Calculated properties

HfSSe (C2/m) (+1.5% shear strain between [010] and [001]) was studied in HSE06@PBE, where its calculated band gap equals 1.15 eV.

Within PET-MAD-S 1.6 (machine-learned potential), tungsten trioxide (WO3) (P4/nmm) is found to have a Hill-averaged shear modulus G_H of 85.63 GPa, a Young's modulus E in the Hill approximation of 215.0 GPa, a second-order elastic constant C11 of 308.7 GPa, a second-order elastic constant C12 of 168.6 GPa, a second-order elastic constant C13 of 82.66 GPa and a second-order elastic constant C33 of 156.9 GPa.

Within MACE-MPA-0 (machine-learned potential), Al6P3As2Sb (C2) (+3.6% shear strain between [010] and [001]) is found to have a total energy per atom referenced to zero strain of 4.781 meV atom⁻¹ and a shear stress of 1.861 GPa.

hexagonal Na3Sb (P63/mmc) (on the lattice of Na3Bi) was studied in DFT-PBE, where its Hill-averaged shear modulus G_H equals 9.88 GPa, its Young's modulus E in the Hill approximation equals 24.41 GPa, its second-order elastic constant C11 equals 31.71 GPa, its second-order elastic constant C12 equals 12.14 GPa and its second-order elastic constant C13 equals 2.87 GPa.